DFT (PBEsol) predicts that β-Si$_3$N$_4$ (-0.75% uniaxial strain along [0001]) has a mean strain normal to the load axis of 0.141 %.
DFT (PBE) gives VHfTaC$_3$ [P$\bar{3}$m1] (-0.8% uniaxial strain along [0001]) a mean strain normal to the load axis of 0.195 %.
DFT-LDA predicts that Al$_2$InGaO$_6$ [P$\bar{3}$m1] (+2.25% uniaxial strain along [0001]) has a mean strain normal to the load axis of -0.537 %.
rev-vdW-DF2 gives Sn$_3$Si$_3$C$_4$Ge$_2$ [P3m1] (+1% uniaxial strain along [1-100]) a mean strain normal to the load axis of -0.246 %.